Simulation summary

Q: What does r2SCAN+rVV10 give for Er$_\text{W}$ in tungstenite (WS$_{2}$) (P6$_{3}$/mmc)?
A: The erbium Bader net charge at a total defect charge of 0 is 1.66 e, the erbium Bader net charge at a total defect charge of -2 is 1.62 e and the erbium Bader net charge at a total defect charge of -3 is 1.59 e.

Q: What does DFT-r2SCAN give for Er$_\text{Mg}$ in MgO?
A: The erbium Bader net charge at a total defect charge of +1 is 2.07 e.

Q: What does DFT-r2SCAN give for Er on Al's site in GaAl3P4 (P-43m) (an ordered alloy)?
A: The erbium Bader net charge at a total defect charge of 0 is 1.75 e.

Task: estimate the DFT-r2SCAN result for Er on Si's site in diamond cubic Si (Fd-3m) (remark: may be far off, from a poor partition).
Answer: erbium Bader net charge at a total defect charge of +1 1.49 e, erbium Bader net charge at a total defect charge of 0 1.53 e and erbium Bader net charge at a total defect charge of -1 1.55 e